DFT results

r2SCAN+U gives FO4PW (C2/c, #15) (remark: without LO-TO splitting) a highest optical phonon frequency at Γ of 1167 cm^-1.

DFT (r2SCAN) predicts that B2CNi2Pr (I4/mmm, #139) (remark: without LO-TO splitting) has a highest optical phonon frequency at Γ of 1247 cm^-1.